DFT results

## TiMg$_2$SiO$_6$ (#146), uniaxially strained by -1.2% along [11$\bar{2}$0]
PET-OMat-S (machine-learned potential) results
strain energy: 1.254 meV/atom
longitudinal stress in uniaxial tension (+) or compression (−): -3.475 GPa

## Co$_2$FeSi$_6$ (#164), uniaxially strained by -2% along [0001]
PET-OMat-S (machine-learned potential) results
strain energy: 3.678 meV/atom
longitudinal stress in uniaxial tension (+) or compression (−): -4.685 GPa

## 2H-calcium digermanide, +3% biaxial strain in (0001), no Poisson relaxation
PET-MAD-S 1.6 (machine-learned potential) results
strain energy: 17.36 meV/atom
mean in-plane stress σ$_∥$ (positive = tensile): 3.722 GPa

## SnSi$_3$O$_8$ (#71), +3% biaxial strain in (010), no Poisson relaxation
r²SCAN+D3(BJ)-ATM results
strain energy: 34.08 meV/atom
mean in-plane stress σ$_∥$ (positive = tensile): 19.20 GPa

## zincblende SiGe (#216), -2.25% biaxial strain in (001), no Poisson relaxation
r²SCAN results
strain energy: 14.65 meV/atom
mean in-plane stress σ$_∥$ (positive = tensile): -4.986 GPa

## α′-FeCo, uniaxially strained by +1.6% along [001]
MEAM (force field) results
strain energy: 0.731 meV/atom
longitudinal stress in uniaxial tension (+) or compression (−): 1.224 GPa

## Ga3AlN4 (P3m1), -1.6% uniaxial strain along [0001]
LAK results
strain energy: 3.862 meV/atom
longitudinal stress in uniaxial tension (+) or compression (−): -6.203 GPa

## SiO$_2$ (silica) (#1), ε$_{biax}$ = +0.5% in the (001) plane
PBEsol results
strain energy: 0.149 meV/atom
mean in-plane stress σ$_∥$ (positive = tensile): 0.399 GPa

## TaBiPb$_2$O$_6$ (#38), ε$_{biax}$ = -3% in the (100) plane
PBEsol results
strain energy: 10.34 meV/atom
mean in-plane stress σ$_∥$ (positive = tensile): -3.257 GPa

## InGaPSb (Pmm2), +1.2% biaxial strain in the (100) plane
PBEsol results
strain energy: 2.848 meV/atom
mean in-plane stress σ$_∥$ (positive = tensile): 1.448 GPa

## Zn$_3$Mg$_2$O$_5$ (#44), +1% biaxial strain in (001), no Poisson relaxation
rigid-ion Morse (force field) results
strain energy: 2.058 meV/atom
mean in-plane stress σ$_∥$ (positive = tensile): 2.719 GPa

## Ti$_4$H$_5$ (#111), ε$_{biax}$ = +3% in the (001) plane
CHGNet 0.3.0 (machine-learned potential) results
strain energy: 0.621 meV/atom
mean in-plane stress σ$_∥$ (positive = tensile): 0.474 GPa

## quartz-type germanium dioxide, ε$_{biax}$ = -1% in the (10$\bar{1}$0) plane
PET-OMat-S (machine-learned potential) results
strain energy: 0.731 meV/atom
mean in-plane stress σ$_∥$ (positive = tensile): -0.838 GPa

## PbSiC$_2$ (#160), ε$_{biax}$ = -2% in the (0001) plane
CHGNet 0.3.0+D3(BJ) (machine-learned potential) results
strain energy: 8.338 meV/atom
mean in-plane stress σ$_∥$ (positive = tensile): -5.654 GPa

## DyY (P-6m2), +2.4% uniaxial strain along [0001]
PET-OMat-S (machine-learned potential) results
strain energy: 2.706 meV/atom
longitudinal stress in uniaxial tension (+) or compression (−): 1.145 GPa

## Mg2SSe (P-4m2), -1% biaxial strain in the (001) plane
MACE-MPA-0+D3(BJ) (machine-learned potential) results
strain energy: 0.717 meV/atom
mean in-plane stress σ$_∥$ (positive = tensile): -0.483 GPa